Hf3NiB2 in Amm2, orthorhombic by DFT-PBE -> net magnetic moment 0.00 μB/atom
CaCu3O4 in Pm-3n, cubic, double counting: following, kelvin: 600 by PBEsol+DMFT at 600 K -> magnetic ions' share of the states at the poorer edge of the gap by DMFT, taken as 0 if there is no gap or a wide band sets it 55 %